{"formula": "Si(110) with H termination away from the reaction site", "case": "reaction SiH3* → SiH* + H2(g) (elimination from an adsorbed fragment; the group's H leaves with one of its own H atoms) at two bonded surface atoms (Ge-SiH3 and Ge-H), 1.25 nm² cell", "xc": "transition-state theory on rev-vdW-DF2//r2SCAN+rVV10", "remark": "not checked against measurements", "log10 of the rate constant in s⁻¹ at 400 °C": -1.1, "log10 of the rate constant in s⁻¹ at 600 °C": 2.2, "log10 of the rate constant in s⁻¹ at 800 °C": 4.4, "log10 of the rate constant in s⁻¹ at 1000 °C": 5.8}
{"formula": "Ir(111) bearing 1.0 terrace F per nm²", "case": "etch step *IrF3 + *F → IrF4(g) (the Ir is an adatom, and takes F from the terrace), 1.02 nm² cell", "xc": "transition-state theory on RPBE//r2SCAN+rVV10", "remark": "not checked against measurements; a higher saddle may lie on the way; a structure isn't fully relaxed; the products lie above the transition state", "log10 of the rate constant for crossing the barrier (in s⁻¹) at 25 °C": -1.7, "log10 of the rate constant for crossing the barrier (in s⁻¹) at 250 °C": 4.4, "log10 of the rate constant for crossing the barrier (in s⁻¹) at 600 °C": 7.6}
{"formula": "α-cristobalite SiO2(101) with 4.9 single silanols per nm²", "case": "reaction O-GaMe2* + H2O + H2O → O-GaMe(OH)* + CH4 + H2O (co-reactant's ligand exchange; following O-H* + GaMe3 → O-GaMe2* + CH4; the grafted Ga is bonded to one O and one OH of the surface), 1.63 nm² cell", "xc": "transition-state theory on HSE06-D3(BJ)//r2SCAN+rVV10", "remark": "r2SCAN+rVV10 missed its lab check on barriers", "log10 of the rate constant in s⁻¹ from the adsorbed state at 100 °C": -2.6, "log10 of the rate constant in s⁻¹ from the adsorbed state at 200 °C": 0.6, "log10 of the rate constant in s⁻¹ from the adsorbed state at 300 °C": 2.7, "log10 of the rate constant in s⁻¹ from the adsorbed state at 400 °C": 4.1}
{"formula": "otherwise H-covered Si(001)-2×1, strained by +1.5% in its plane", "case": "reaction Cl* + H* → HCl(g) (recombinative desorption) with one atom from each of two neighbouring top atoms that aren't dimerised (SiH-Cl and SiH-H), 2.44 nm² cell", "xc": "transition-state theory on ωB97M-V//r2SCAN+rVV10", "remark": "r2SCAN+rVV10 missed its lab check on barriers; a lower path may exist", "log10 of the rate constant in s⁻¹ at 400 °C": -4.6, "log10 of the rate constant in s⁻¹ at 600 °C": -0.6, "log10 of the rate constant in s⁻¹ at 800 °C": 1.9, "log10 of the rate constant in s⁻¹ at 1000 °C": 3.7}
{"formula": "hydrogen-passivated (2×1) reconstruction of the silicon (001) surface, outside the reaction site", "case": "reaction Ge2H6(g) → GeH3* + GeH3* (dissociative adsorption; GeH3 goes to the Si atom and GeH3 to the C atom) at the two atoms of one dimer (bare Si and bare C), 2.36 nm² cell", "xc": "transition-state theory on r2SCAN+rVV10", "remark": "this method missed its lab check on barriers", "log10 of the rate constant in s⁻¹ from the adsorbed state at 800 °C": 9.7, "log10 of the rate constant in s⁻¹ from the adsorbed state at 1000 °C": 10.1}
{"formula": "hydrogen-passivated germanium (001) 2×1 surface at +1.5% strain parallel to the surface", "case": "reaction H* + H* → H2(g) (recombinative desorption) at the two atoms of one dimer (Ge-H and Ge-H), 2.64 nm² cell", "xc": "transition-state theory on rev-vdW-DF2//r2SCAN+rVV10", "remark": "r2SCAN+rVV10 missed its lab check on barriers", "log10 of the rate constant in s⁻¹ at 300 °C": -1.2, "log10 of the rate constant in s⁻¹ at 400 °C": 1.0, "log10 of the rate constant in s⁻¹ at 500 °C": 2.7}
{"formula": "hydroxylated (0001) surface of wurtzite-type ZnO, bearing 5.6 bridging OH groups per square nanometre", "case": "reaction O-H* + AlCl3 → O-AlCl2* + HCl (first ligand exchange), 1.08 nm² cell", "xc": "transition-state theory on ωB97M-V//r2SCAN+rVV10", "remark": "r2SCAN+rVV10 missed its lab check on barriers; the polar slab has an unscreened field", "log10 k (s⁻¹) for barrier crossing starting from an intermediate, 100 °C": -14.7, "log10 k (s⁻¹) for barrier crossing starting from an intermediate, 200 °C": -8.6, "log10 k (s⁻¹) for barrier crossing starting from an intermediate, 300 °C": -4.7, "log10 k (s⁻¹) for barrier crossing starting from an intermediate, 400 °C": -1.9}
{"formula": "NH2/NH-terminated β-Si3N4(0001) (6.0 NH2/nm², 6.0 NH/nm²)", "case": "etch step (*N)2(*NH)SiH + HF(g) + H2O(g) → (*N)2(*NH)SiF + H2(g) + H2O(g) (HF replacing H, with H2O as the proton's relay), 1.50 nm² cell", "xc": "transition-state theory on HSE06-D3(BJ)//r2SCAN+rVV10 with a CCSD(T) cluster correction", "remark": "r2SCAN+rVV10 missed its lab check on barriers; a higher saddle may lie on the way", "log10 of the rate constant in s⁻¹ for reaction from the adsorbed state at 25 °C": -25.2, "log10 of the rate constant in s⁻¹ for reaction from the adsorbed state at 250 °C": -9.0, "log10 of the rate constant in s⁻¹ for reaction from the adsorbed state at 600 °C": -0.4}